{"formula": "pristine TiN (100) facet", "case": "surface N atom (bonded to 5 Ti, and to Zr of the adsorbate; 0.1 Å above the adsorbate-free surface's top heavy atom) beside the adsorbed product of the step ZrCl4 → ZrCl3* + Cl*, adsorbate coverage of 0.86 per nm²", "xc": "r²SCAN+rVV10", "remark": "the product may have lower forms", "shortest N-Ti bond distance [Å]": 2.06, "longest N-Ti bond distance [Å]": 2.22, "surface–adsorbate N–Zr bond length [Å]": 2.08}